Calculated properties

When HfZn in Pm-3m, No. 221 is calculated with DFT (LDA), the average DOS within approximately ±0.4 eV of the Fermi level is 0.464 states/eV per atom.

When Ga4NAs3 in Cm, No. 8 is calculated with DFT-r2SCAN, the average DOS within approximately ±0.4 eV of the Fermi level is 0.050 states/eV per atom.

When LiIrNiGa in Imm2 is calculated with DFT-HSE06, the average DOS within approximately ±0.4 eV of the Fermi level is 0.258 states/eV per atom.

When Ti3NbAl4 in Pm, No. 6 is calculated with DFT-HSE06, the average DOS within approximately ±0.4 eV of the Fermi level is 0.412 states/eV per atom, the isotropic shear modulus μ (Hill approximation) is 80.11 GPa, the VRH-averaged elastic modulus E is 200.5 GPa, the highest phonon frequency at q = 0 for the cell used in the calculation is 376.3 1/cm, the enthalpy of mixing ΔH_mix from the Pnma end members TiAl and NbAl is -11.86 meV per atom and the polycrystalline Poisson's ratio ν (Hill average) is 0.251.

We ran DFT-HSE06 on bcc Au and found that its average DOS within approximately ±0.4 eV of the Fermi level is 0.233 states/eV per atom.

We ran LDA (VWN) on CsAg2Bi in Pmmn and found that its average DOS within approximately ±0.4 eV of the Fermi level is 0.147 states/eV per atom.

We ran DFT (LDA) on Nb6C2N in P312, No. 149 and found that its average DOS within approximately ±0.4 eV of the Fermi level is 0.407 states/eV per atom and its enthalpy of mixing ΔH_mix from the P-31m end members Nb2N and Nb2C is -12.57 meV per atom.

We ran r2SCAN+SOC on VCu3 in P4/mmm, No. 123 and found that its average DOS within approximately ±0.4 eV of the Fermi level is 0.668 states/eV per atom.

We ran DFT-r2SCAN on MoIr3Al2 in P4/mmm, No. 123 and found that its average DOS within approximately ±0.4 eV of the Fermi level is 0.290 states/eV per atom.

When Ir2Rh2Cu in Cm, No. 8 is calculated with LDA (VWN), the average DOS within approximately ±0.4 eV of the Fermi level is 1.079 states/eV per atom.

We ran DFT-PBEsol on RhCo4 in I4/m, No. 87 and found that its average DOS within approximately ±0.4 eV of the Fermi level is 1.315 states/eV per atom, its spin polarization P close to the Fermi level is -37.48 % and its highest spin magnetic moment among all atomic sites is 1.736 μ_B.

When Sc3Zr2TiCo6 in Cmmm, No. 65 is calculated with DFT-r2SCAN (remark: doubtful), the average DOS within approximately ±0.4 eV of the Fermi level is 0.412 states/eV per atom, the spin polarization P close to the Fermi level is 48.31 % and the highest spin magnetic moment among all atomic sites is 1.282 μ_B.